Computed values

Crystal	Space group	Case	Theory	Shortest interatomic distance to Al in the bulk crystal [Å]	q_Löwdin(Al), bulk [e]
cubic Ta	Im-3m	Al on Ta's site at the 1/2⟨111⟩ screw dislocation, Burgers vector b = 1/2⟨111⟩, ξ = ⟨111⟩, linear defect density of 1 per 8.5 Å	DFT (PBEsol)	2.85	-0.57